calcium aluminum silicon nitride(100) surface [P2$_{1}$], 14.7-Å-thick slab; DFT-HSE06; γ$_{surf}$ 1.56 J/m^2
Mn$_{2}$Fe$_{2}$Co(010) surface [Fmmm], 3.9-Å-thick slab; MEAM (force field); γ$_{surf}$ 1.98 J/m^2
FeCu2Al4 [I4/mmm], (101) surface, 7.6 Å film; PET-OMAD-S (machine-learned potential); γ$_{surf}$ 1.58 J/m^2
TiNb$_{2}$Mo$_{6}$(010) surface [P-1], 13.3-Å-thick slab; r2SCAN+SOC (remark: doubtful: it includes the strain energy of another functional's geometry); γ$_{surf}$ 2.76 J/m^2